Within DFT-r2SCAN, Pd8SbAs2 (space group C2/m) is found to have a hyperbolic window width of 0.00 eV and an average interband contribution to Im(ε) in the 800–2500 nm range of 38. La2SbO2 (space group I4/mmm) was studied in DFT-r2SCAN, where its hyperbolic window width equals 1.65 eV and its average interband contribution to Im(ε) in the 800–2500 nm range equals 0.10.